We ran PBEsol on the (100) surface of In2GaNSb2 (I-4m2) (6.1 Å film) (remark: doubtful: the cell's symmetry or starting geometry may have kept it from a lower structure) and found that its E_surf is 0.50 J/m2.
We ran PBEsol on the (100) facet of ZrNiGe₂ (Pmn2₁, orthorhombic) (5.9 Å thin film) and found that its E_surf is 1.44 J/m2.
When the (010) facet of TiPdSi₂ (P2₁/m, monoclinic) (7.1 Å thin film) is calculated with WC (remark: doubtful: it includes the strain energy of another functional's geometry), the E_surf is 1.57 J/m2.
We ran PET-OMat-S (machine-learned potential) on the (010) facet of SnGeSb₂Te₅ (Cm, monoclinic) (6.2 Å thin film) and found that its E_surf is 0.05 J/m2.
We ran MACE-MPA-0 (machine-learned potential) on the (11-20) facet of CoNiCu (P3m1, trigonal) (6.2 Å thin film) and found that its E_surf is 2.17 J/m2.
When the (11-20) facet of ScInGaN₃ (P3m1, trigonal) (9.5 Å thin film) is calculated with PBEsol, the E_surf is 1.96 J/m2.
When the (110) facet of chalcopyrite BeSiN₂ (8.6 Å thin film) is calculated with RPBE (remark: doubtful: it includes the strain energy of another functional's geometry), the E_surf is 2.21 J/m2.
We ran RPBE on the (100) surface of WMoSi4 (C2/m) (3.9 Å film) (remark: doubtful: it includes the strain energy of another functional's geometry) and found that its E_surf is 2.20 J/m2.
We ran SevenNet-l3i5 (machine-learned potential) on the (100) facet of gamma-TaNO (12.4 Å thin film) and found that its E_surf is 0.93 J/m2.
When the (001) surface of PdAs2 (Pa-3) (8.9 Å film) is calculated with PET-OMat-S (machine-learned potential), the E_surf is 0.66 J/m2.
We ran PBEsol on the (11-20) surface of GaAlNAs (P3m1) (5.3 Å film) and found that its E_surf is 0.45 J/m2.
When the (010) facet of SrSnO₂ (P2₁/m, monoclinic) (8.9 Å thin film) is calculated with PBE (remark: doubtful: it includes the strain energy of another functional's geometry), the E_surf is 0.41 J/m2.
When the (11-20) facet of B₂NP (R3m, rhombohedral) (7.3 Å thin film) is calculated with MACE-MPA-0 (machine-learned potential), the E_surf is 0.68 J/m2.
When the (11-20) facet of InAlPSb (R3m, rhombohedral) (8.5 Å thin film) is calculated with PBEsol+D3(BJ) (remark: doubtful: it includes the strain energy of another functional's geometry), the E_surf is 0.88 J/m2.
When the (110) facet of cubic CdF₂ (7.7 Å thin film) is calculated with PBEsol (remark: doubtful: it includes the strain energy of another functional's geometry), the E_surf is 0.58 J/m2.
We ran PBE on the (100) facet of rutile TiO₂ (13.9 Å thin film) and found that its E_surf is 0.59 J/m2. As measured, TiO2 (rutile, P42/mnm) has a mean surface energy of 2.2 J/m² (calorimetry).
We ran PBE on the (001) surface of ScAg2 (I4/mmm) (9.0 Å film) and found that its E_surf is 1.26 J/m2.
We ran PBE on the (010) facet of PtNiGe₂ (Pmc2₁, orthorhombic) (6.1 Å thin film) and found that its E_surf is 1.53 J/m2.
When the (100) facet of ThCr2Si2-type YIr₂Si₂ (12.0 Å thin film) is calculated with PBE (remark: doubtful: it includes the strain energy of another functional's geometry), the E_surf is 2.05 J/m2.
When the (10-10) surface of PdNi (P-3m1) (4.6 Å film) is calculated with PBEsol, the E_surf is 1.77 J/m2.
We ran PBE on the (010) facet of NiPdGe₂ (Pmn2₁, orthorhombic) (11.3 Å thin film) and found that its E_surf is 1.37 J/m2.
We ran BLYP on the (0001) surface of GaAlO3 (R-3) (17.7 Å film) (remark: doubtful: it includes the strain energy of another functional's geometry) and found that its E_surf is 0.90 J/m2.
When the (10-11) surface of RuIr (R-3m) (9.4 Å film) is calculated with PET-OMat-S (machine-learned potential), the E_surf is 2.77 J/m2.
We ran rev-vdW-DF2 on the (11-20) facet of ordered Mo₀.₅W₀.₅N (P-6m2, hexagonal) (5.7 Å thin film) (remark: doubtful: it includes the strain energy of another functional's geometry) and found that its E_surf is 2.28 J/m2.